- Al on Ga's site with added H near the interface of amorphous SiO2 on β-Ga2O3(-201), 2.5 Å into the β-Ga2O3 from interface 1: TASK (remark: one site in one model; shallow levels aren't counted) stable charge across the gap of β-Ga2O3 1 e